{"compound": "Ga5AlSb6", "space_group": "C222", "method": "PET-OMat-S (machine-learned potential)", "lowest optical phonon at the zone centre (negative if imaginary) [cm⁻¹]": 56.95, "mean lattice thermal conductivity at 300 K [W/(m K)]": 22.52, "mean lattice thermal conductivity at 300 K with a single isotope of each element [W/(m K)]": 22.88}
{"compound": "alpha-O5V2", "space_group": "Pmmn, no. 59", "system": "ε = +4.5% along [010], all other strain components zero", "method": "MACE-MPA-0 (machine-learned potential)", "remark": "doubtful: it relaxed to a cell whose proportions differ from the given one's by over 8%", "lowest optical phonon at the zone centre (negative if imaginary) [cm⁻¹]": 64.62}
{"compound": "Al5AsN2Sb2", "space_group": "Cm, no. 8", "method": "r²SCAN", "lowest optical phonon at the zone centre (negative if imaginary) [cm⁻¹]": 66.57}
{"compound": "antiperovskite Ca3SnO", "space_group": "Pm-3m", "system": "-3% uniaxial strain along [111]", "method": "GAM", "lowest optical phonon at the zone centre (negative if imaginary) [cm⁻¹]": 124.0}
{"compound": "LaNbO4", "space_group": "I4_1/a, no. 88", "system": "+3% axial strain in the [001] direction", "method": "r²SCAN", "lowest optical phonon at the zone centre (negative if imaginary) [cm⁻¹]": 81.82, "mean electronic relative permittivity": 4.274, "long-wavelength refractive index (mean over directions)": 2.067, "birefringence (extraordinary less ordinary index)": -0.046, "measured": "unstrained LaNbO4 (C2/c): refractive index = 2.087 (at 589 nm, least principal value)"}
{"compound": "Be2N3SbSi2", "space_group": "C2, no. 5", "method": "PBEsol", "lowest optical phonon at the zone centre (negative if imaginary) [cm⁻¹]": 128.2, "mean electronic relative permittivity": 7.019, "long-wavelength refractive index (mean over directions)": 2.649}
{"compound": "Ga2Ru3Ta", "space_group": "P4/mmm, no. 123", "method": "HISS", "lowest optical phonon at the zone centre (negative if imaginary) [cm⁻¹]": 87.81}
{"compound": "LaOPZn", "space_group": "R-3m, no. 166", "method": "r²SCAN", "lowest optical phonon at the zone centre (negative if imaginary) [cm⁻¹]": 73.20, "mean lattice thermal conductivity at 300 K [W/(m K)]": 9.167, "lattice thermal conductivity across the c axis at 300 K [W/(m K)]": 10.63, "lattice thermal conductivity along the c axis at 300 K [W/(m K)]": 6.247, "mean lattice thermal conductivity at 300 K with a single isotope of each element [W/(m K)]": 9.351}
{"compound": "Fe2OsP8Ru", "space_group": "C2/m, no. 12", "system": "-1% axial strain in the [001] direction", "method": "HSE06", "lowest optical phonon at the zone centre (negative if imaginary) [cm⁻¹]": 129.8}
{"compound": "ZnN6", "space_group": "C2", "method": "PBEsol", "lowest optical phonon at the zone centre (negative if imaginary) [cm⁻¹]": 54.26, "mean electronic relative permittivity": 3.071, "long-wavelength refractive index (mean over directions)": 1.752}
{"compound": "Hf2Sn2SeS", "space_group": "P4mm", "method": "r²SCAN", "lowest optical phonon at the zone centre (negative if imaginary) [cm⁻¹]": 56.01}
{"compound": "AlC2Ta3 MAX phase", "system": "+1% axial strain in the [0001] direction", "method": "PET-OMAD-S (machine-learned potential)", "lowest optical phonon at the zone centre (negative if imaginary) [cm⁻¹]": 46.29}
{"compound": "GeSiO4", "space_group": "Cmmm", "method": "r²SCAN", "lowest optical phonon at the zone centre (negative if imaginary) [cm⁻¹]": 196.0, "mean lattice thermal conductivity at 300 K [W/(m K)]": 54.91, "mean lattice thermal conductivity at 300 K with a single isotope of each element [W/(m K)]": 57.61}
{"compound": "Ag2I4Te", "space_group": "I4/m, no. 87", "system": "+1.6% equibiaxial strain in (100)", "method": "r²SCAN", "lowest optical phonon at the zone centre (negative if imaginary) [cm⁻¹]": 31.31}
{"compound": "Nb4Ni", "space_group": "Fmmm, no. 69", "system": "under an applied pressure of 8 GPa", "method": "r²SCAN", "lowest optical phonon at the zone centre (negative if imaginary) [cm⁻¹]": 79.71}
{"compound": "β-Ga2O3", "space_group": "C2/m, no. 12", "system": "+2% equibiaxial strain in (001)", "method": "PBEsol", "lowest optical phonon at the zone centre (negative if imaginary) [cm⁻¹]": 105.9, "mean electronic relative permittivity": 4.249, "long-wavelength refractive index (mean over directions)": 2.061, "measured": "unstrained Ga2O3 (β, C2/m): electronic permittivity = 3.6, refractive index = 1.95 (at 800 nm, approximate, anisotropy very small)"}